N replacing O, with added F, close to the interface of the a-SiO2/a-InGaZnO4 heterostructure, model no. 2, 1.5 Å deep in a-InGaZnO4, measured from interface 1 by r2SCAN (remark: one site in one model; includes a wider rearrangement of the stack; an unsure charge correction; its depth differs with its charge; not checked against measurements) → binding energy versus interstitial F 7.0 Å into amorphous InGaZnO4, positive if bound, p-type limit with E_F at the a-InGaZnO4 VBM 1.22 eV, energy to release F to an interstitial site 7.0 Å into amorphous InGaZnO4, Fermi level at mid-gap of amorphous InGaZnO4 1.22 eV
the gas-phase reaction Hf(CH3)2Cp2 + HOSiH2OSiH2OH → Hf(OSiH2OSiH2OH)(CH3)2Cp + CpH, path: direct proton transfer from the second OH; second reactant: a molecular model of a pair of neighbouring silanols; surface modeled: silica by transition-state theory with Eckart tunneling on ωB97M-V//ωB97X-D3(BJ) (remark: not checked against measurements; part of the path wasn't followed, so the barrier may be higher) → log₁₀[k_∞(100 °C)/(cm³ molec⁻¹ s⁻¹)] -24.1, log₁₀[k_∞(200 °C)/(cm³ molec⁻¹ s⁻¹)] -22.8, log₁₀[k_∞(300 °C)/(cm³ molec⁻¹ s⁻¹)] -21.8, log₁₀[k_∞(400 °C)/(cm³ molec⁻¹ s⁻¹)] -21.1